Simulation summary

[ωB97X-D3(BJ)] gaseous InMe(NEt2), name: (diethylamido)(methyl)indium: indium–carbon distance (centre to ligand) = 2.190 Å, interatomic distance d(In-N) = 2.050 Å, θ(C–In–N) = 112 °
[ωB97X-D3(BJ)] gaseous InMe2(OPh), name: dimethyl(phenoxo)indium: indium–carbon distance (centre to ligand) = 2.122 Å, interatomic distance d(In-O) = 2.032 Å, ∠C–In–C = 142 °, smallest C–In–O valence angle = 106 °, max. bond angle C-In-O = 111 °
[ωB97X-D3(BJ)] gaseous InMe2(SiH3)⁻, doublet, anion of: dimethyl(silyl)indium: indium–carbon distance (centre to ligand) = 2.220 Å, interatomic distance d(In-Si) = 2.603 Å, ∠C–In–C = 108 °, θ(C–In–Si) = 110 °
[ωB97X-D3(BJ)] gaseous InMe2(acac)⁻, doublet, anion of: (acetylacetonato)dimethylindium: indium–carbon distance (centre to ligand) = 2.173 Å, indium–oxygen distance (centre to ligand) = 2.091 Å, ∠C–In–C = 124 °, smallest C–In–O valence angle = 108 °, max. bond angle C-In-O = 109 °, ∠O–In–O = 94 °
[ωB97X-D3(BJ)] gas-phase ligand-exchange TS for In(CH3)3 + SiH2Cl2 → InH(CH3)2 + SiHCl2CH3, singlet path: distance between the In and C atoms of the bond being broken = 2.61 Å, In–C Mayer BO (bond being broken) = 0.23, distance between the Si and H atoms of the bond being broken = 1.63 Å, Si–H Mayer BO (bond being broken) = 0.55, In-H distance (forming bond) = 1.89 Å, MBO of the forming In–H bond = 0.37
[ωB97X-D3(BJ)] gaseous In(iPr)2, name: diisopropylindium: indium–carbon distance (centre to ligand) = 2.225 Å, ∠C–In–C = 116 °
[PBE0-D3(BJ)] gaseous InEtCl2: In-C bond length (central atom to ligand) = 2.145 Å, In-Cl bond length (central atom to ligand) = 2.332 Å, intrinsic atomic orbital (IAO) charge of the central In atom = 0.98 e, Q_Bader of the central In = 1.43 e
[ωB97X-D3(BJ)] gaseous InMe2(NH3)⁺, singlet, cation of: amminedimethylindium: indium–carbon distance (centre to ligand) = 2.094 Å, interatomic distance d(In-N) = 2.356 Å, ∠C–In–C = 160 °, θ(C–In–N) = 100 °
[ωB97X-D3(BJ)] gaseous In(CH2Ph)Cl2, name: (benzyl)dichloroindium: indium–carbon distance (centre to ligand) = 2.130 Å, indium–chlorine distance (centre to ligand) = 2.313 Å, θ(C–In–Cl) = 124 °, ∠Cl–In–Cl = 113 °
[ωB97X-D3(BJ)] transition state of the gas-phase protolysis InCp + HCOOH → In(HCOO) + CpH, singlet path: distance between the In and C atoms of the bond being broken = 2.86 Å, In–C Mayer BO (bond being broken) = 0.64, distance between the H and O atoms of the bond being broken = 1.26 Å, H–O Mayer BO (bond being broken) = 0.43, In-O distance (forming bond) = 2.41 Å, MBO of the forming In–O bond = 0.30
[ωB97X-D3(BJ)] gaseous InMe(SiH3), name: methyl(silyl)indium: interatomic distance d(In-C) = 2.174 Å, interatomic distance d(In-Si) = 2.583 Å, θ(C–In–Si) = 122 °
[PBE0-D3(BJ)] gaseous InMe2Br: In-C bond length (central atom to ligand) = 2.137 Å, In-Br bond length (central atom to ligand) = 2.512 Å, intrinsic atomic orbital (IAO) charge of the central In atom = 0.95 e, Q_Bader of the central In = 1.28 e